First-principles data

When interstitial Zn diffusion in Zr (#194) is calculated with optB86b-vdW on r2SCAN geometries (remark: not checked against measurements; a lower path may be missing), the solution energy at the highest saddle point, relative to bulk Zn is 1.91 eV.
We ran DFT-r2SCAN on an O atom (bonded to 2 Ga and 1 Zn; 2.63 Å from the defect) at an O vacancy (charge 0; the missing O was bonded to 2 Ga and 1 Zn; nearest metals Ga at 1.4 Å, Ga at 1.6 Å, Zn at 2.3 Å, Ga at 2.8 Å and Ga at 3.2 Å) in amorphous Ga-Zn oxide (Ga:Zn = 5:1) (remark: such values missed their lab check; a learned potential made the glass) and found that its ¹⁷O NMR quadrupolar coupling parameter C_Q is 5.83 MHz and its electric field gradient asymmetry parameter is 0.56.
We ran HSE06 on r2SCAN+rVV10 geometries on (Ca, Zr) co-doped layered hexagonal GaN with 8.33% Ca and 8.33% Zr on the cation sites, layers held flat (in-plane lattice fixed to that of wurtzite (0001) at +2% biaxial strain, one Ga40Ca4Zr4N48 special quasirandom structure) (remark: not checked against measurements) and found that its ΔE relative to the wurtzite film is 352.6 meV per formula unit.
When an ordered alloy with B on 1 of 2 Al sites in aluminum nitride (AlN) (#186) (wurtzite, neutral AlBN2 cell (Cm), whole (0001) planes of B, shear on the (10-10) plane in the [-12-10] direction, other stresses relaxed) is calculated with DFT-r2SCAN (remark: the cell distorts with no load, and only one orientation of that was followed; B has broken a bond, so the cell is no longer wurtzite), the strain normal to the shear plane at 15.8% shear strain is 5.3 % and the strain normal to the shear plane at 17.5% shear strain is 5.7 %.
We ran PBEsol ΔSCF on r2SCAN geometries on a H–Ti defect pair (H_i–Ti_Si) in 4H-SiC (#186) (4H polytype, charge -1, on the Si site with 4 C at 1.88 to 1.89 Å, atom: Si with 4 C at 1.86 to 1.92 Å, 1.9 Å from the defect) (remark: such values missed their lab check; the frozen core may make Si's shifts 10 to 20% too large) and found that its Si 2p core-level shift relative to the same site in the perfect crystal is -0.45 eV and its Si 2p core-level shift with respect to the site-averaged pristine bulk value is -0.47 eV.
We ran r2SCAN+rVV10 on P-3m1 HfS2 doped with 6.2×10^20 cm^-3 Re on Hf sites (4.17% substitution) (bulk layered, fixed cell of the undoped crystal (r2SCAN+rVV10), periodic neutral dopants, -3m site) (remark: not checked against measurements) and found that its avg. NN bond length at the Re atom is 2.463 Å, its displacement of the Re atom from its ideal lattice site is 0.00 Å, its magnetic moment per impurity atom is 3 μ_B and its ⟨d_NN⟩ of the replaced atom in the pure host is 2.539 Å.
When the reaction Zr* + 4 F* + 2 Hacnac(g) → ZrF2(acnac)2(g) + 2 HF(g) (acnac = 4-iminopent-2-en-2-olate) at the added Zr atom (originally bonded to 6 F) on β-ZrF4(100) bearing one additional ZrF4 unit (1.54 nm² surface cell) is calculated with rev-vdW-DF2//r2SCAN+rVV10 (remark: r2SCAN+rVV10 missed its lab check on which materials etch), the overall reaction energy per removed atom is 1.44 eV.
We ran G0W0@ωB97X-D3(BJ)//ωB97X-D3(BJ) on gaseous Rh(MeCp)(CO)2 (name: dicarbonyl(methylcyclopentadienyl)rhodium) (remark: not checked against measurements) and found that its ionisation energy of occupied level 1, counted from the highest, degenerate levels grouped is 7.4 eV, its ionisation energy of occupied level 2, counted from the highest, degenerate levels grouped is 8.4 eV, its ionisation energy of occupied level 3, counted from the highest, degenerate levels grouped is 9.3 eV, its ionisation energy of occupied level 4, counted from the highest, degenerate levels grouped is 9.5 eV, its ionisation energy of occupied level 5, counted from the highest, degenerate levels grouped is 10.1 eV and its ionisation energy of occupied level 6, counted from the highest, degenerate levels grouped is 10.5 eV.
We ran RPBE//rev-vdW-DF2 on the reaction Si2H6* → SiH3SiH2* + H* on Si-terminated PtSi(011) (axes b < a < c) precovered with 6.3 Cl per nm² (surface cell area 1.58 nm²) (remark: the surface itself rearranges) and found that its reverse activation energy relative to the separately adsorbed products is 0.24 eV.
When Pd on Sc's site at the antiphase boundary on (111) in intermetallic Al3Sc (#221) (with a 1/2[1-10] translation across the fault, measured from the value at its bulk site) is calculated with RPBE on rescaled r2SCAN geometries (VASP) (remark: not checked against measurements; the reference site may not be converged; a lower structure may be missing), the site energy ΔE with a coordination shell of 11 Al and 1 Sc, 1.2 Å from the central plane of the planar defect is -0.559 eV and the relative energy of the site adjacent to 12 aluminum atoms at a distance of 3.5 Å from the middle of the fault is -0.113 eV.
When a substitutional Hf impurity at the Al site (Hf_Al) in theta-Al2O3 (charge 0, spin 1/2, on the Al site with 6 O at a mean 1.93 Å, about Cs symmetry, nucleus: Al with 6 O at 1.84 to 2.00 Å, 4.39 Å from the atom with the most spin) is calculated with DD-PBE0 on HSE06 geometries, the spin-up minus spin-down electron count in the atom's Voronoi cell is 0.007 electrons.
We ran transition-state theory on rev-vdW-DF2//r2SCAN+rVV10 on the etch step (*Ge)(*Si)GeF2 + HF(g) → (*Si)GeF3 + *GeH (HF breaking the Ge-Ge back bond; once the site has reacted with 1 HF) on hydrogen-passivated Si0.5Ge0.5(100)-2×1 surface with a single H bonded to every dimer atom (at the Ge initially bonded to F at 1.75 and 1.77 Å, Si at 2.39 Å and Ge at 2.43 Å, breaking its 2.43 Å bond, 1.22 nm² cell) (remark: r2SCAN+rVV10 missed its lab check on barriers; one random arrangement of the alloy) and found that its log10 of the reaction rate per free site in s⁻¹ from the gas phase at 1 Torr and 25 °C is -20.1, its log10 of the reaction rate per free site in s⁻¹ from the gas phase at 1 Torr and 250 °C is -10.2, its log10 of the reaction rate per free site in s⁻¹ from the gas phase at 1 Torr and 600 °C is -4.9, its log10 of the rate constant in s⁻¹ for reaction from the adsorbed state at 25 °C is -16.9, its log10 of the rate constant in s⁻¹ for reaction from the adsorbed state at 250 °C is -4.3 and its log10 of the rate constant in s⁻¹ for reaction from the adsorbed state at 600 °C is 2.4.